elemental silicon (Si) (space group No. 227), H occupying an interstitial site at a (111) extrinsic fault, q = +1, with respect to the lowest-energy site in the bulk by r2SCAN (VASP) (remark: not checked against measurements) => segregation energy at a site with 2 silicon neighbours, 0.0 Å from the fault centre 0.036 eV, segregation energy at a site with 2 silicon neighbours, 1.6 Å from the fault centre -0.002 eV, segregation energy at a site with 2 silicon neighbours, 3.1 Å from the fault centre -0.055 eV, segregation energy at a site with 2 silicon neighbours, 4.6 Å from the fault centre 0.004 eV, segregation energy at a site with 2 silicon neighbours, 14.1 Å from the fault centre 0.009 eV
initially bare anatase TiO₂(101) surface at an adsorbed HCl coverage of 2.6 nm⁻², removal of one surface atom as H2O(g), 1.16 nm² surface cell by HSE06//r2SCAN+rVV10 (remark: not checked against measurements; an upper bound) => lowest removal energy found among the sites, with any ligands supplied by the surface 1.16 eV
gaseous CrF, name: chromium monofluoride by ωB97X-D3(BJ) => Hirshfeld charge of the chromium atom 0.39 e, Hirshfeld charge of the fluorine atom -0.39 e, Hirshfeld atomic spin population of chromium 4.93, Hirshfeld atomic spin population of fluorine 0.07
the reaction CF3* → CF2* + F* on Co(0001) by r2SCAN+rVV10//rev-vdW-DF2 (remark: not checked against measurements) => reaction energy for separately adsorbed reactants and products -0.90 eV
reaction Ir(EtCp)(cod)* → Ir(EtCp)* + cod* on Al/Ir-terminated IrAl(110), cod: 1,5-cyclooctadiene by optB88-vdW//rev-vdW-DF2 (remark: the same calculation in rev-vdW-DF2 missed its lab check; the path may rise further; only an estimate, as no saddle converged) => energy barrier for the surface reaction from the adsorbed initial state 1.28 eV, transition-state energy relative to the gas-phase reactant 0.14 eV
otherwise H-saturated Si(110), reaction PH3(g) → PH2* + H* (dissociative adsorption) at two bonded surface atoms (bare Ge and bare Ge), 1.25 nm² surface cell by RPBE//r2SCAN+rVV10 (remark: r2SCAN+rVV10 missed its lab check on barriers) => energy barrier measured from the adsorbed state 0.78 eV, ETS relative to separated reactants 0.56 eV, reverse barrier height Eb,rev 1.47 eV
amorphous Al2O3 with 7.2 F per nm², reaction MoO2Cl2 → MoO2Cl* + Cl* at a full inhibitor layer of aniline (bound by aniline → aniline*; 0.9 per nm²), 1.11 nm² cell by HSE06-D3(BJ)//r2SCAN+rVV10 (remark: not checked against measurements; from a constrained structure, not a true saddle; one patch of a glass that a learned potential made; the constraint may raise the top; the slab has a lower form) => ETS relative to the separated reactants -0.46 eV, reaction barrier from the adsorbed state 0.63 eV
β-Si₃N₄(0001) surface with 6.0 NH₂ and 6.0 NH groups per nm², C atom (in C2H6Ga; bonded to 3 H and Ga; one of 2 alike) of the adsorbed product of the step N-H* + GaMe3 → N-GaMe2* + CH4, adsorbed at a surface density of 0.67 × 10¹⁴ per cm² by PBEsol ΔSCF on r2SCAN+rVV10 geometries (remark: not checked against measurements; the product may have lower forms) => C 1s XPS chemical shift vs. gas-phase Ga(CH3)3 (C bonded to 3 H and Ga) -1.15 eV
SiH3(NMe2) adsorbed on bare GaAs(110), coverage 0.74 per nm², intact by HSE06-D3//r2SCAN+rVV10 (remark: the same calculation in r2SCAN+rVV10 missed its lab check) => E_ads (negative for stable adsorption) -1.09 eV
AlN (wurtzite), Sc content 33.3% of cation sites, (0001) film, biaxial strain ε = 0%, one Al₃₂Sc₁₆N₄₈ quasirandom cell, no domain walls by GGA-PBEsol (remark: not checked against measurements) => elastic modulus C11 297 GPa, elastic modulus C12 149 GPa, elastic modulus C13 133 GPa, elastic modulus C33 185 GPa, elastic modulus C44 98 GPa
In₂O₃ (Ia-3) at a substitutional Mo doping level of 1.9×10²¹/cm³ (6.25% of In positions), ordered neutral dopants, site CN = 6 (O neighbors), undoped-host lattice (r2SCAN), site sym. -3, w/o SOC by HSE06 on r2SCAN geometries (remark: not checked against measurements; another form is close in energy, and other methods may prefer it) => calculated mean energy of the in-gap dopant band (majority spin, VBM = 0) 2.46 eV, calculated bottom of the majority-spin impurity band in the band gap, measured from the valence band maximum 2.36 eV, calculated energy above Ev of the top of the majority-spin impurity band in the band gap 2.51 eV, proportion of majority-spin in-gap impurity band states occupied by electrons 100 %, Mo character of the majority-spin in-gap impurity band 78 %, degree of localisation of the majority-spin in-gap impurity band on the atoms neighbouring Mo 11 %
dissociative electron attachment to gas-phase CF₃OCHF₂ yielding CHF₂OCF₂⁻ + F, parent molecule: difluoromethyl trifluoromethyl ether by B2GP-PLYP-D3(BJ)//ωB97X-D3(BJ) (remark: not checked against measurements) => thermochemical onset at 0 K 3.30 eV
CHNH on β-Mo₂N(001) with both Mo and N atoms in the terminating layer by rev-vdW-DF2 (remark: this method missed its lab check) => E_form (ref. CH₄(g), NH₃(g), H₂(g)) 0.32 eV
gaseous SiH2Br2, 10 Pa in 100 Pa of N2 by unimolecular rate theory on r2SCAN-D4//PBE0-D3(BJ) (remark: the same calculation in ωB97M-V missed its lab check on main-group rates) => log10 of the total first-order rate constant for one-step unimolecular decomposition, in s⁻¹, at 100 °C -24.8, log10 of the total first-order rate constant for one-step unimolecular decomposition, in s⁻¹, at 200 °C -16.7, log10 of the total first-order rate constant for one-step unimolecular decomposition, in s⁻¹, at 300 °C -11.5, log10 of the total first-order rate constant for one-step unimolecular decomposition, in s⁻¹, at 400 °C -7.9, thermal decomposition temperature, defined by k = 0.01 s⁻¹ for total one-step unimolecular decomposition 685 °C
amorphous InGaZnO₄ quenched at 270 K/ps, Zn atom (neighbours O at 1.95, 2.07, 2.09 and 2.11 Å; nearest metal Zn at 2.75 Å; 2.35 Å from the defect) at an O vacancy (charge +1; the missing O was bonded to 2 In, 1 Ga and 1 Zn; nearest metals In at 1.9 Å, Zn at 2.3 Å, In at 2.8 Å, Ga at 3.3 Å and Ga at 3.4 Å) by r²SCAN (remark: not checked against measurements; a learned potential made the glass; it may ionize in a larger cell; the isotropic part lacks core polarization; this form is never the stable one in HSE06) => ⁶⁷Zn isotropic hyperfine parameter A_iso 44.4 MHz, principal ⁶⁷Zn hyperfine coupling constant of smallest magnitude 41.6 MHz, intermediate-magnitude principal value of the ⁶⁷Zn hyperfine tensor 42.7 MHz, largest-magnitude ⁶⁷Zn A-tensor principal component 48.8 MHz
hydrolysis of the B–N bond in the SiBN cluster model B(OH)₂-NHSiH₃ by H2O in aqueous solution, microsolvated by 3 additional waters, in pure water, associative channel by B3LYP-D4/C-PCM (remark: this method missed its lab check) => Gibbs free energy rise ΔG (25 °C, between the two barrier-defining points of ωB97M-V) 79.7 kJ/mol